formula & system & functional & lowest Wiberg bond order from Ti to the ligand's phenolic O & highest Wiberg bond order from Ti to the ligand's phenolic O & Wiberg bond index (WBI) between Ti and the hydroxo ligand & minimum Ti–water Wiberg bond order & Ti–H₂O Wiberg bond order (highest value) \\
\hline
[Ti(C$_{6}$H$_{4}$O$_{2}$)(OH)(H$_{2}$O)$_{4}$]⁺ in aqueous solution & pentagonal bipyramidal, singlet, ligand bound by 2 phenolic O; ligand, in any protonation state: catecholate & ωB97M-V/SMD//B3LYP-D4 with no outer waters & 0.79 & 0.80 & 1.02 & 0.25 & 0.32 \\